Computed values

According to DFT-r2SCAN, the (010) face of ZrMoN2 (Pnma, orthorhombic) (7.6 Å film) has a computed band gap of 0.00 eV. At the MS0 level, the (001) face of Ti4O5 (I4/m, tetragonal) (8.3 Å film) shows a computed band gap of 0.00 eV.